First-principles data

orthorhombic Hf0.5Zr0.5O2 between TiN(111) electrodes, Zr atom (bonded to 4 O at 2.08 to 2.23 Å, 1 H at 2.17 Å and 1 Ti at 3.06 Å; bonded to the added H; 2.8 Å into the orthorhombic Hf0.5Zr0.5O2 from the electrode's outer plane that the polarization points towards) at interstitial H (1.8 Å into the orthorhombic Hf0.5Zr0.5O2 from the electrode's outer plane that the polarization points towards) in a stack
functional: r2SCAN ΔSCF
remark: atoms' shifts narrowly missed their lab check; one small model of the interface; the stack's own moments are left out; a final state screened by an electron from the metal, up to 1 eV under the poorly screened one; the oxide's binding energies are probably too high
Zr 3d binding energy relative to gas-phase ZrF$_{4}$ (solid referenced to the Fermi level, gas to the vacuum level): -10.08 eV